formula & system & theory & result \\
\hline
B3 aluminum arsenide & point defect Re$_{\mathrm{Al}}$ & DD-RSH-CAM & d$_{NN}$(Re–As) at q = +2 2.41 angstrom; rhenium displacement from the lattice site in the +2 charge state 0.07 angstrom; d$_{NN}$(Re–As) at q = +1 2.41 angstrom; rhenium displacement from the lattice site in the +1 charge state 0.05 angstrom; d$_{NN}$(Re–As) at q = 0 2.40 angstrom; rhenium displacement from the lattice site in the 0 charge state 0.02 angstrom \\
CuAu-ordered AlGaAs$_{2}$ & point defect Re$_{\mathrm{Ga}}$, atomically ordered alloy & HSE06 & d$_{NN}$(Re–As) at q = -1 2.40 angstrom; rhenium displacement from the lattice site in the -1 charge state 0.02 angstrom \\